Calculations on Li2SiO3 (C222_1) with evGW0 from r2SCAN yield a least direct gap by evGW0 of 9.71 eV.
With r2SCAN, we obtain for a (0001)-oriented BaTh3Au2Ge4 surface (R-3m) a surface energy of 0.90 J/m².